With r²SCAN+rVV10, we obtain for the etch step (*Si)GeH2Cl + HF(g) + H2O(g) → *SiH + GeH2ClF(g) + H2O(g) (HF breaking the last Ge-Si back bond, with H2O as the proton's relay) on Si(111), with one H on each top Si atom (1.15 nm² cell) (remark: not checked against measurements) a total adsorption energy of both molecules before reaction, negative if bound of -0.82 eV, an energy of the separated products relative to the separated reactants of -0.09 eV, a reaction energy from the separated reactants to the adsorbed products, before desorption of -0.58 eV and a ΔE_des for both gaseous products of 0.49 eV.

Calculations on the etch step (*O)3Si(SH) + HF(g) + H2O(g) → (*O)2SiF(SH) + *OH + H2O(g) (HF breaking the Si-O back bond, with H2O as the proton's relay) on hydroxylated (101) face of α-cristobalite (SiO2) bearing 4.9 Q³ silanols per nm² (1.63 nm² cell) with rev-vdW-DF2//r²SCAN+rVV10 (remark: not checked against measurements) yield a total adsorption energy of the two co-adsorbed reactants (negative for exothermic adsorption) of -1.32 eV, an E_rxn (non-interacting products minus non-interacting reactants) of 0.57 eV, an E(separated products) − E(separated reactants) at the best site found of -0.38 eV and a reaction energy from separated reactants to adsorbed products of 0.07 eV.